formula  functional  remark  result
rhombohedral Al2O3 (01-12) covered by BaI2 (001), lattice match 2  r2SCAN+rVV10  -  work per unit area to separate the interface into two free surfaces 0.593 J m-2; shortest interatomic distance across the interface 2.72 Å; dipole-induced potential shift at the interface -0.403 eV
AgInSe2 (110) covered by Ag (100)  r2SCAN+rVV10  this method failed a lab check: work of separation  work per unit area to separate the interface into two free surfaces 1.01 J m-2
V3S (110) covered by CrB (010)  r2SCAN+rVV10  -  work per unit area to separate the interface into two free surfaces 3.87 J m-2; shortest interatomic distance across the interface 2.17 Å; Φ(film) − Φ(substrate) 0.486 eV
ScNbO4 (110) covered by InGaAs2 (100) [zincblende (110)]  r2SCAN+rVV10  -  work per unit area to separate the interface into two free surfaces 0.535 J m-2; shortest interatomic distance across the interface 1.91 Å; dipole-induced potential shift at the interface 0.899 eV
YP (100) covered by ScS (100)  r2SCAN+rVV10  -  work per unit area to separate the interface into two free surfaces 0.742 J m-2; shortest interatomic distance across the interface 2.94 Å; Φ(film) − Φ(substrate) -1.24 eV
CaMg2As2 (10-11) covered by Nb (110)  r2SCAN+rVV10  this method failed a lab check: work of separation  work per unit area to separate the interface into two free surfaces 1.44 J m-2
Te2O5 (001) covered by MgGeAs2 (101)  r2SCAN+rVV10  -  work per unit area to separate the interface into two free surfaces 1.36 J m-2; shortest interatomic distance across the interface 1.94 Å; dipole-induced potential shift at the interface -1.46 eV
Pt (111) covered by NdPt2 (111)  r2SCAN+rVV10  -  work per unit area to separate the interface into two free surfaces 4.27 J m-2; shortest interatomic distance across the interface 2.60 Å; Φ(film) − Φ(substrate) -2.19 eV
Rb2Te (111) covered by TaSb2 (001)  r2SCAN+rVV10  this method failed a lab check: work of separation  work per unit area to separate the interface into two free surfaces 0.551 J m-2
orthorhombic BiVO4 (010) covered by YScO3 (110)  r2SCAN+rVV10  -  work per unit area to separate the interface into two free surfaces 1.43 J m-2; shortest interatomic distance across the interface 1.80 Å; dipole-induced potential shift at the interface -0.464 eV
Im-3m Nb(110) on P63mc MgTe(10-10)  r2SCAN+rVV10  this method failed a lab check: work of separation  work per unit area to separate the interface into two free surfaces 1.41 J m-2
HfO2 (001) (Pbca) covered by Zr3GeO8 (001)  r2SCAN+rVV10  -  work per unit area to separate the interface into two free surfaces 3.33 J m-2; shortest interatomic distance across the interface 2.11 Å; dipole-induced potential shift at the interface -0.618 eV
Rh(111) on YVO4(100) (zircon structure)  r2SCAN+rVV10  this method failed a lab check: a work of adhesion's change between two substrates  reversible work per unit area to separate the interface into two free surfaces 1.01 J m-2; min(W_sep, 2γ_metal) 1.01 J m-2; contact angle θ 128 °
ZrSe3 (001) covered by RuTe2 (110)  r2SCAN+rVV10  -  work per unit area to separate the interface into two free surfaces 0.347 J m-2; shortest interatomic distance across the interface 2.94 Å; dipole-induced potential shift at the interface -0.531 eV
Im-3m Nb(110) on R-3m CdCl2(0001)  r2SCAN+rVV10  this method failed a lab check: work of separation  work per unit area to separate the interface into two free surfaces 1.48 J m-2
La2O2Se (01-11) covered by LaPd3 (100)  r2SCAN+rVV10  this method failed a lab check: work of separation  work per unit area to separate the interface into two free surfaces 1.35 J m-2